DFT results

According to r2SCAN + T-matrix and Boltzmann transport, Nb on Ga's site in zinc-blende GaAs [F-43m] (charge +1, 1 unpaired electron, no free-carrier scattering) (remark: this method missed its lab check on dopants that give free carriers; the defect's scattering is probably a little low; leaves out scattering by the defect's spin or reorientation; sensitive to a small gap between the defect's levels) has a phononic thermal conductivity at 300 K with 1 × 10¹⁷ defects per cubic centimeter of 42.5 W m⁻¹ K⁻¹, a phonon thermal conductivity at 300 K and a defect density of 1 × 10¹⁸ cm⁻³ of 41.9 W m⁻¹ K⁻¹, a phonon thermal conductivity at 300 K and a defect density of 1 × 10¹⁹ cm⁻³ of 37.7 W m⁻¹ K⁻¹, a lattice contribution to the thermal conductivity at 300 K with 1 × 10²⁰ defects per cm³ of 23.7 W m⁻¹ K⁻¹ and a kL (300 K, defect conc. 1e21 cm⁻³) of 9.40 W m⁻¹ K⁻¹.
According to HSE06 on r2SCAN geometries, an O atom (bonded to 2 In and 2 Zn; 3.14 Å from the defect) at an O vacancy with one H 3.3 Å away (charge -1; as H on metal; the missing O was bonded to 3 In and 1 Zn; the metals nearest to the vacant site are In at 1.8 Å, In at 1.9 Å, In at 2.0 Å, In at 3.4 Å and In at 3.5 Å) in amorphous In-Zn mixed oxide with a molar In-to-Zn ratio of 2:1 (remark: such values missed their lab check; a learned potential made the glass; metals trap two of the electrons, and in HSE06 such forms are almost never as stable as charge +1; the sign means little, as η is near 1) has a ¹⁷O quadrupole coupling C_Q (eQV_zz/h) of 2.15 MHz.
According to LAK on r2SCAN geometries, Pmc2₁ MgZnO2 with an Mo-for-Zn substitution level of 3.12% (6.6×10²⁰ cm⁻³) (ordered alloy, periodic array of neutral dopants, at the undoped r2SCAN lattice, site symmetry 1, no spin-orbit coupling) (remark: the same calculation in HSE06 missed its lab check; another form is close in energy, and other methods may prefer it) has a computed energy gap change of the dopant-free host with an equal number of excess electrons in a homogeneous neutralizing background of -0.004 eV, an upward shift of the absorption onset energy (pristine host, same electron density, uniform neutralising background) of 0.742 eV, an electron optical effective mass (undoped host, same electron concentration, jellium background) of 0.440 m₀ and an unscreened plasma energy ħω_p of the undoped host at the same electron density in jellium of 1.44 eV.
At the r²SCAN level, a single added Rh atom in borophosphosilicate glass of composition B:P:Si = 3:2:14 (charge state +2, averaged over the lowest-energy site in each cell) (remark: the glass is a bond-switching model) shows a q_Bader(Rh) of 1.31 e and a total spin moment M_tot of 3 μB.